DFT results

| Formula | System | Functional | Isotropic part of the ¹⁷O hyperfine tensor [MHz] | Axial component of the ¹⁷O hyperfine tensor, (A∥ − A_iso)/2 [MHz] | Electric quadrupole interaction constant eQV_zz/h of O-17 [MHz] | Voronoi atomic spin population ρ [electrons] |
|---|---|---|---|---|---|---|
| monoclinic hafnia | Sn–W complex (Sn_Hf–W_Hf), charge 0, spin 1, about C1 symmetry, nucleus: O with 1 W at 2.13 Å and 3 Hf at 2.14 to 2.26 Å, 2.13 Å from the atom with the most spin | PBEsol on HSE06 geometries | 0.16 | -2.74 | -2.04 | 0.067 |